First-principles data

* Au4Ga2Bi3 [C2/m]: DFT (r2SCAN) plasma frequency 5.72 eV, rms Fermi velocity 8.41 ×10⁵ m/s, resistivity times mean free path 13.5 ×10⁻¹⁶ Ω m², lowest plasma frequency 5.29 eV, highest plasma frequency 6.38 eV, resistivity times mean free path along best axis 11.8 ×10⁻¹⁶ Ω m²
* Ca2RuPdN [P4/mmm]: DFT (r2SCAN) plasma frequency 5.57 eV, rms Fermi velocity 7.32 ×10⁵ m/s, resistivity times mean free path 11.9 ×10⁻¹⁶ Ω m², lowest plasma frequency 4.90 eV, highest plasma frequency 6.71 eV, resistivity times mean free path along best axis 8.19 ×10⁻¹⁶ Ω m²
* Au6Ga2Ge [C2/m]: DFT (r2SCAN) plasma frequency 6.31 eV, rms Fermi velocity 9.49 ×10⁵ m/s, resistivity times mean free path 12.2 ×10⁻¹⁶ Ω m², lowest plasma frequency 5.67 eV, highest plasma frequency 7.32 eV, resistivity times mean free path along best axis 9.55 ×10⁻¹⁶ Ω m²
* ScZr2Ni2 [C2/m]: DFT (r2SCAN) plasma frequency 2.45 eV, rms Fermi velocity 2.45 ×10⁵ m/s, resistivity times mean free path 21.5 ×10⁻¹⁶ Ω m², lowest plasma frequency 1.88 eV, highest plasma frequency 3.25 eV, resistivity times mean free path along best axis 12.7 ×10⁻¹⁶ Ω m²
* Y3Sc2Ag3 [Immm]: DFT (r2SCAN) plasma frequency 3.20 eV, rms Fermi velocity 3.18 ×10⁵ m/s, resistivity times mean free path 16.8 ×10⁻¹⁶ Ω m², lowest plasma frequency 2.59 eV, highest plasma frequency 3.72 eV, resistivity times mean free path along best axis 14.3 ×10⁻¹⁶ Ω m²
* Ta2ZnAl [Amm2]: DFT (r2SCAN) plasma frequency 3.88 eV, rms Fermi velocity 4.39 ×10⁵ m/s, resistivity times mean free path 16.3 ×10⁻¹⁶ Ω m², lowest plasma frequency 2.42 eV, highest plasma frequency 5.05 eV, resistivity times mean free path along best axis 10.4 ×10⁻¹⁶ Ω m²
* MgCo2Al3 [P4/mmm]: DFT (r2SCAN) plasma frequency 4.95 eV, rms Fermi velocity 6.27 ×10⁵ m/s, resistivity times mean free path 13.7 ×10⁻¹⁶ Ω m², lowest plasma frequency 4.79 eV, highest plasma frequency 5.03 eV, resistivity times mean free path along best axis 12.8 ×10⁻¹⁶ Ω m²
* ZnGaAl2 [P4/mmm]: DFT (r2SCAN) plasma frequency 11.87 eV, rms Fermi velocity 16.0 ×10⁵ m/s, resistivity times mean free path 5.85 ×10⁻¹⁶ Ω m², lowest plasma frequency 11.74 eV, highest plasma frequency 12.12 eV, resistivity times mean free path along best axis 5.60 ×10⁻¹⁶ Ω m²
* HfNiIrPt [Pmmm]: DFT (r2SCAN) plasma frequency 4.05 eV, rms Fermi velocity 5.04 ×10⁵ m/s, resistivity times mean free path 16.9 ×10⁻¹⁶ Ω m², lowest plasma frequency 3.45 eV, highest plasma frequency 4.48 eV, resistivity times mean free path along best axis 14.0 ×10⁻¹⁶ Ω m²
* PaPtCu [P63/mmc]: DFT (r2SCAN) plasma frequency 3.24 eV, rms Fermi velocity 3.39 ×10⁵ m/s, resistivity times mean free path 18.0 ×10⁻¹⁶ Ω m², lowest plasma frequency 2.90 eV, highest plasma frequency 3.83 eV, resistivity times mean free path along best axis 14.2 ×10⁻¹⁶ Ω m²
* Sr2NiZn6Ga [R-3m]: DFT (r2SCAN) plasma frequency 3.04 eV, rms Fermi velocity 3.99 ×10⁵ m/s, resistivity times mean free path 22.5 ×10⁻¹⁶ Ω m², lowest plasma frequency 2.85 eV, highest plasma frequency 3.13 eV, resistivity times mean free path along best axis 21.4 ×10⁻¹⁶ Ω m²
* Sr3Zn2Al4 [C2/m]: DFT (r2SCAN) plasma frequency 3.12 eV, rms Fermi velocity 5.20 ×10⁵ m/s, resistivity times mean free path 28.4 ×10⁻¹⁶ Ω m², lowest plasma frequency 2.27 eV, highest plasma frequency 3.73 eV, resistivity times mean free path along best axis 19.8 ×10⁻¹⁶ Ω m²
* NbRu2Ir [P4/mmm]: DFT (r2SCAN) plasma frequency 7.22 eV, rms Fermi velocity 5.56 ×10⁵ m/s, resistivity times mean free path 5.84 ×10⁻¹⁶ Ω m², lowest plasma frequency 7.16 eV, highest plasma frequency 7.32 eV, resistivity times mean free path along best axis 5.70 ×10⁻¹⁶ Ω m²
* Sr5Cd2Sb5F [Cmcm]: r2SCAN+rVV10 plasma frequency 0.80 eV, rms Fermi velocity 3.36 ×10⁵ m/s, resistivity times mean free path 275 ×10⁻¹⁶ Ω m², lowest plasma frequency 0.19 eV, highest plasma frequency 1.07 eV, resistivity times mean free path along best axis 165 ×10⁻¹⁶ Ω m²
* CaNiAuSi2 [I-4m2]: DFT (r2SCAN) plasma frequency 5.07 eV, rms Fermi velocity 5.78 ×10⁵ m/s, resistivity times mean free path 11.9 ×10⁻¹⁶ Ω m², lowest plasma frequency 5.00 eV, highest plasma frequency 5.21 eV, resistivity times mean free path along best axis 11.4 ×10⁻¹⁶ Ω m²
* Ti5TaRu4 [P4/mmm]: DFT (r2SCAN) plasma frequency 4.05 eV, rms Fermi velocity 4.29 ×10⁵ m/s, resistivity times mean free path 14.2 ×10⁻¹⁶ Ω m², lowest plasma frequency 2.85 eV, highest plasma frequency 4.53 eV, resistivity times mean free path along best axis 11.4 ×10⁻¹⁶ Ω m²
* YMg4Rh2 [P42/mnm]: DFT (r2SCAN) plasma frequency 4.34 eV, rms Fermi velocity 5.24 ×10⁵ m/s, resistivity times mean free path 15.3 ×10⁻¹⁶ Ω m², lowest plasma frequency 4.09 eV, highest plasma frequency 4.79 eV, resistivity times mean free path along best axis 12.4 ×10⁻¹⁶ Ω m²
* ScFeNiAl [F-43m]: DFT (r2SCAN) plasma frequency 1.85 eV, rms Fermi velocity 1.81 ×10⁵ m/s, resistivity times mean free path 29.1 ×10⁻¹⁶ Ω m²
* Nb2CoAu [P4/mmm]: DFT (r2SCAN) plasma frequency 5.19 eV, rms Fermi velocity 4.58 ×10⁵ m/s, resistivity times mean free path 9.37 ×10⁻¹⁶ Ω m², lowest plasma frequency 3.97 eV, highest plasma frequency 5.71 eV, resistivity times mean free path along best axis 7.77 ×10⁻¹⁶ Ω m²
* Ba2Pt4ZnGa3 [P-4m2]: DFT (r2SCAN) plasma frequency 4.66 eV, rms Fermi velocity 6.36 ×10⁵ m/s, resistivity times mean free path 14.9 ×10⁻¹⁶ Ω m², lowest plasma frequency 3.28 eV, highest plasma frequency 5.22 eV, resistivity times mean free path along best axis 11.9 ×10⁻¹⁶ Ω m²
* CsPuIrO6 [C2/m]: r2SCAN+U plasma frequency 1.84 eV, rms Fermi velocity 4.24 ×10⁵ m/s, resistivity times mean free path 63.4 ×10⁻¹⁶ Ω m², lowest plasma frequency 0.93 eV, highest plasma frequency 2.74 eV, resistivity times mean free path along best axis 28.3 ×10⁻¹⁶ Ω m²
* Cr4RuIr [F-43m]: DFT (r2SCAN) plasma frequency 4.58 eV, rms Fermi velocity 3.64 ×10⁵ m/s, resistivity times mean free path 10.1 ×10⁻¹⁶ Ω m²
* Ta2WTe2Se4 [P3m1]: r2SCAN+rVV10 plasma frequency 1.60 eV, rms Fermi velocity 2.58 ×10⁵ m/s, resistivity times mean free path 54.3 ×10⁻¹⁶ Ω m², lowest plasma frequency 0.19 eV, highest plasma frequency 1.95 eV, resistivity times mean free path along best axis 36.4 ×10⁻¹⁶ Ω m²
* SrIn12Bi6 [R-3]: r2SCAN+rVV10 plasma frequency 3.70 eV, rms Fermi velocity 5.67 ×10⁵ m/s, resistivity times mean free path 21.7 ×10⁻¹⁶ Ω m², lowest plasma frequency 3.64 eV, highest plasma frequency 3.81 eV, resistivity times mean free path along best axis 20.7 ×10⁻¹⁶ Ω m²